As measured, unstrained C (diamond, Fd-3m) has a density of 3.51 g/cm³ (298 K, type I). When cubic diamond (C) (-3% biaxial strain in the (001) plane) is calculated with PBEsol, the density is 3.739 g/cm³, the mean distance to the nearest neighbour is 1.514 Å, the shortest distance from C to its first shell of neighbours is 1.514 Å, the longest distance from C to its first shell of neighbours is 1.514 Å and the strain normal to the (001) plane is 0.814 %.
Experimentally, ZrN (Fm-3m) has a density of 7.35 g/cm³ (theoretical full density) and a = 4.56 Å (NaCl type). We ran PBE on rock salt ZrN [Fm-3m] and found that its density is 7.198 g/cm³, its mean distance to the nearest neighbour is 2.298 Å, its lattice constant a is 4.596 Å and its mean distance from the Zr site to its 6 nearest neighbours is 2.298 Å.
When Mg3CdHg2Te6 [Pm] is calculated with PBE, the density is 5.264 g/cm³, the mean distance to the nearest neighbour is 2.834 Å, the lattice constant a is 8.063 Å, the lattice constant b is 4.661 Å, the lattice constant c is 11.35 Å and the β of the conventional cell is 90.04 °.
We ran PBEsol on Sr₃ZrIrO₇ [I4mm] and found that its density is 6.578 g/cm³, its mean distance to the nearest neighbour is 2.137 Å, its lattice constant a is 4.018 Å, its lattice constant c is 20.58 Å and its mean distance from the Ir site to its 6 nearest neighbours is 2.008 Å.
Experimentally, MnF2 (P42/mnm) has a density of 3.926 g/cm³ (rutile, 293 K, bulk density) and a = 4.873, c = 3.31 Å (tetragonal, distorted rutile). We ran PBEsol on rutile-type MnF₂ and found that its density is 4.001 g/cm³, its mean distance to the nearest neighbour is 2.080 Å, its lattice constant a is 4.853 Å, its lattice constant c is 3.275 Å and its mean distance from the Mn site to its 6 nearest neighbours is 2.109 Å.
We ran r²SCAN+rVV10 on PbSnCl4 [P4/nmm] and found that its density is 4.999 g/cm³, its mean distance to the nearest neighbour is 2.763 Å, its lattice constant a is 5.324 Å, its lattice constant c is 10.96 Å and its mean distance from the Cl site to its first shell of neighbours is 3.203 Å.
Measurements on unstrained Fe3O4 (magnetite, Fd-3m) find a density of 5.175 g/cm³. When inverse spinel Fe₃O₄ (+1.6% biaxial strain in the (001) plane) is calculated with PBEsol, the density is 5.361 g/cm³, the mean distance to the nearest neighbour is 1.908 Å, the shortest distance from O to its first shell of neighbours is 1.866 Å, the longest distance from O to its first shell of neighbours is 2.054 Å and the strain normal to the (001) plane is -1.926 %.
We ran PBEsol on AlZrN₂ [R-3m] and found that its density is 5.985 g/cm³, its mean distance to the nearest neighbour is 2.121 Å, its lattice constant a is 3.028 Å, its lattice constant c is 15.33 Å and its mean distance from the Zr site to its 6 nearest neighbours is 2.267 Å.
When MnSi2O5 [C2/c] (spins alternating (001) planes) is calculated with PBEsol, the density is 4.047 g/cm³ and the mean distance to the nearest neighbour is 1.709 Å.
When Mg₆GaSb [P-6m2] is calculated with PBE, the density is 3.207 g/cm³, the mean distance to the nearest neighbour is 3.084 Å, the lattice constant a is 6.231 Å, the lattice constant c is 5.194 Å and the mean distance from the Mg site to its 12 nearest neighbours is 3.138 Å.
When Li₂PbSnS₅ [P3m1] is calculated with rev-vdW-DF2, the density is 4.475 g/cm³, the mean distance to the nearest neighbour is 2.580 Å, the lattice constant a is 3.773 Å, the lattice constant c is 15.05 Å and the mean distance from the Li site to its 6 nearest neighbours is 2.682 Å.
We ran r2SCAN on Sn₇SSe₃Te₃ [Cm] and found that its density is 5.907 g/cm³, its mean distance to the nearest neighbour is 2.850 Å, its lattice constant a is 14.08 Å, its lattice constant b is 6.192 Å, its lattice constant c is 9.700 Å and its β of the conventional cell is 99.83 °.
We ran PBE on NbWMo₂Si₈ [I-4m2] and found that its density is 6.892 g/cm³, its mean distance to the nearest neighbour is 2.640 Å, its lattice constant a is 4.576 Å, its lattice constant c is 15.95 Å and its mean distance from the Nb site to its 10 nearest neighbours is 2.653 Å.
We ran PBE on GaScN2 [P4/mmm] and found that its density is 5.499 g/cm³, its mean distance to the nearest neighbour is 2.203 Å, its lattice constant a is 3.115 Å, its lattice constant c is 4.440 Å and its mean distance from the Ga site to its 6 nearest neighbours is 2.209 Å.
We ran PBE on Nb₂Se₅ [I4/mmm] and found that its density is 3.429 g/cm³, its mean distance to the nearest neighbour is 2.454 Å, its lattice constant a is 6.834 Å, its lattice constant c is 12.04 Å and its mean distance from the Se site to its 2 nearest neighbours is 2.474 Å.
We ran PBE on PtNiGe [P3m1] and found that its density is 12.33 g/cm³, its mean distance to the nearest neighbour is 2.421 Å, its lattice constant a is 4.023 Å, its lattice constant c is 6.273 Å and its mean distance from the Pt site to its first shell of neighbours is 2.840 Å.
We ran PBEsol on NaInF₄ [R-3m] and found that its density is 4.627 g/cm³, its mean distance to the nearest neighbour is 2.174 Å, its lattice constant a is 3.818 Å and its mean distance from the In site to its 8 nearest neighbours is 2.206 Å.
We ran r2SCAN on ordered Zr₀.₅Hf₀.₅SiO₄ [Imm2] and found that its density is 6.145 g/cm³, its mean distance to the nearest neighbour is 1.803 Å, its lattice constant a is 6.375 Å, its lattice constant b is 6.415 Å, its lattice constant c is 5.999 Å and its mean distance from the Zr site to its 6 nearest neighbours is 2.073 Å.
When ordered Zr₀.₅Ti₀.₅CoP [P-4m2] is calculated with r2SCAN, the density is 6.184 g/cm³, the mean distance to the nearest neighbour is 2.391 Å, the lattice constant a is 3.926 Å, the lattice constant c is 5.556 Å and the mean distance from the P site to its 4 nearest neighbours is 2.405 Å.
Measurements on VO2 (P21/c) find a density of 4.65 g/cm³ (specific gravity). We ran PBE on VO₂ [I4/m] (spins alternating (001) planes) and found that its density is 3.735 g/cm³ and its mean distance to the nearest neighbour is 1.828 Å.
Experiment gives YScO3 (perovskite, Pnma) a density of 4.931 g/cm³ (from unit-cell volume). We ran PBE on YScO3 [Pm-3m] and found that its density is 4.655 g/cm³, its mean distance to the nearest neighbour is 2.175 Å, its lattice constant a is 4.018 Å and its shortest distance from Sc to another atom is 2.009 Å.
We ran PBEsol on ZnGeN₂ [P2₁/c] and found that its density is 5.773 g/cm³, its mean distance to the nearest neighbour is 1.890 Å, its lattice constant a is 5.478 Å, its lattice constant b is 6.374 Å, its lattice constant c is 5.471 Å and its β of the conventional cell is 91.17 °.
Experiment gives PtAl (P213) a density of 12.8 g/cm³ (X-ray). We ran PBEsol on B2 PtAl [Pm-3m] and found that its density is 12.87 g/cm³, its mean distance to the nearest neighbour is 2.650 Å, its lattice constant a is 3.060 Å and its mean distance from the Pt site to its 8 nearest neighbours is 2.650 Å.
When SnMgSeTe [R3m] is calculated with PBE+D3(BJ), the density is 4.483 g/cm³, the mean distance to the nearest neighbour is 2.737 Å, the lattice constant a is 4.339 Å, the lattice constant c is 23.83 Å and the mean distance from the Mg site to its 4 nearest neighbours is 2.736 Å.
When BAl₂PAs₂ [Imm2] is calculated with PBE, the density is 3.551 g/cm³, the mean distance to the nearest neighbour is 2.205 Å, the lattice constant a is 3.715 Å, the lattice constant b is 11.38 Å, the lattice constant c is 5.434 Å and the mean distance from the B site to its 4 nearest neighbours is 2.124 Å.
We ran PBE on VNbCP [R3m] and found that its density is 6.145 g/cm³, its mean distance to the nearest neighbour is 2.219 Å, its lattice constant a is 3.182 Å, its lattice constant c is 17.27 Å and its mean distance from the P site to its 6 nearest neighbours is 2.559 Å.
When PbTiBr₆ [R3] is calculated with PBE+D3(BJ), the density is 4.800 g/cm³, the mean distance to the nearest neighbour is 2.581 Å, the lattice constant a is 7.051 Å, the lattice constant c is 17.70 Å and the mean distance from the Br site to its first shell of neighbours is 2.527 Å.
When ordered MgS₀.₅Se₀.₂₅Te₀.₂₅ [R3m] is calculated with PBE, the density is 2.874 g/cm³, the mean distance to the nearest neighbour is 2.534 Å, the lattice constant a is 4.211 Å, the lattice constant c is 41.54 Å and the mean distance from the Mg site to its 4 nearest neighbours is 2.590 Å.
We ran PBEsol on Ge₂CO₆ [C2] and found that its density is 4.197 g/cm³, its mean distance to the nearest neighbour is 1.547 Å, its lattice constant a is 7.688 Å, its lattice constant b is 4.941 Å, its lattice constant c is 5.276 Å and its β of the conventional cell is 90.23 °.
In experiments on CdTe (P63mc), the density is 5.9 g/cm³ (wurtzite, 300 K) and a = 4.57, c = 7.47 Å (wurtzite, 298 K). When wurtzite CdTe is calculated with PBEsol, the density is 5.821 g/cm³, the mean distance to the nearest neighbour is 2.811 Å, the lattice constant a is 4.586 Å, the lattice constant c is 7.520 Å and the mean distance from the Te site to its 4 nearest neighbours is 2.812 Å.
We ran PBE on PdAu₆CoIn₂ [P3m1] (remark: not the ground state) and found that its density is 13.07 g/cm³, its mean distance to the nearest neighbour is 2.707 Å, its lattice constant a is 4.517 Å, its lattice constant c is 11.34 Å and its mean distance from the Co site to its 11 nearest neighbours is 2.930 Å.
When Cu₂ZnTiS₄ [I-42m] is calculated with PBEsol, the density is 4.146 g/cm³, the mean distance to the nearest neighbour is 2.280 Å, the lattice constant a is 5.325 Å, the lattice constant c is 10.41 Å and the mean distance from the Ti site to its 4 nearest neighbours is 2.288 Å.